r2SCAN on r2SCAN+rVV10 geometries run on Al(111) (clean surface), Cl atom (in Cl4W; bonded to W, and to Al of the surface; one of 2 alike) of the adsorbed product of the step WCl5 → WCl4* + Cl*, adsorption density 0.91 nm⁻² (remark: the product may have lower forms) finished: Bader charge of Cl (ground state) = -0.73 e, Bader charge of Cl (with the core hole, counting its charge) = -0.10 e, adsorbate's gain of Bader electrons with the core hole (which overstates the charge transfer) = 0.59
r2SCAN on r2SCAN+rVV10 geometries run on Rh(111) (clean surface), Cl atom (bonded to Ga, and to Rh of the surface; one of 2 alike) of intact adsorbed GaCl3, adsorption density 1.01 nm⁻² (remark: at best metastable, as a reacted form is lower) finished: Bader charge of Cl (ground state) = -0.50 e, Bader charge of Cl (with the core hole, counting its charge) = 0.00 e, adsorbate's gain of Bader electrons with the core hole (which overstates the charge transfer) = 0.63
r2SCAN on r2SCAN+rVV10 geometries run on Cu2O(111) (clean surface), Cl atom (in C3H7Cl2Si; bonded to Si, and to Cu of the surface) of reacted Si(nPr)Cl3 (split into C3H7Cl2Si (on Cu and O) and Cl (on Cu)), adsorption density 0.81 nm⁻² (remark: another termination may be more stable; the surface is metastable, as it has a lower form; includes a rearrangement of the slab; other products may be lower) finished: Bader charge of Cl (ground state) = -0.70 e, Bader charge of Cl (with the core hole, counting its charge) = -0.05 e, adsorbate's gain of Bader electrons with the core hole (which overstates the charge transfer) = 0.26
r2SCAN meta-GGA run on Ti2AlC in P63/mmc, Cl migration by the interstitial mechanism, at the highest saddle for diffusion in three dimensions, Cl next to 3 Ti and 3 Al, host C displaced off the lattice sites finished: Bader charge of Cl = -1.29 e, Bader volume of Cl = 18.7 Å³
r2SCAN meta-GGA run on an extra Cl atom in amorphous Ta50N32O18, in one cell, at the highest saddle of the easiest endless path, with nearby atoms Ta 2.32, Ta 2.43, N 2.53, N 2.54, Ta 2.68, Ta 2.78 Å away (remark: a learned potential made the glass) finished: Bader charge of Cl = -0.69 e, rough partial volume of Cl = 20.8 Å³, largest displacement of a host atom (one of O) = 1.35 Å
r2SCAN on r2SCAN+rVV10 geometries run on clean (-111)-oriented monoclinic ZrO2 surface, Cl atom (bonded to Si; 1.9 Å above the adsorbate-free surface's top heavy atom) of intact adsorbed SiCl4, adsorption density 0.75 nm⁻² (remark: at best metastable, as a reacted form is lower) finished: Bader charge of Cl (ground state) = -0.75 e, Bader charge of Cl (with the core hole, counting its charge) = 0.00 e, adsorbate's gain of Bader electrons with the core hole (which overstates the charge transfer) = 0.14
r2SCAN on r2SCAN+rVV10 geometries run on HfO2(-111) (monoclinic, hydroxylated, 2.3 terminal OH nm⁻² + 2.3 bridging OH nm⁻²), Cl atom (in CH3Cl2Si; bonded to Si, and to Hf of the surface) of reacted SiMeCl3 (split into CH3Cl2Si (on Hf and O) and Cl (on Hf)), adsorption density 0.76 nm⁻² (remark: other products may be lower) finished: Bader charge of Cl (ground state) = -0.76 e, Bader charge of Cl (with the core hole, counting its charge) = -0.02 e, adsorbate's gain of Bader electrons with the core hole (which overstates the charge transfer) = 0.16
r2SCAN on r2SCAN+rVV10 geometries run on Ru(0001) fully covered with fcc-site H, Cl atom (bonded to Al; one of 2 alike) of intact adsorbed AlMeCl2, adsorption density 0.99 nm⁻² finished: Bader charge of Cl (ground state) = -0.81 e, Bader charge of Cl (with the core hole, counting its charge) = -0.03 e, adsorbate's gain of Bader electrons with the core hole (which overstates the charge transfer) = 0.31, range of the initial-state Cl 2p3/2 shifts over the like atoms (highest less lowest) = 0.05 eV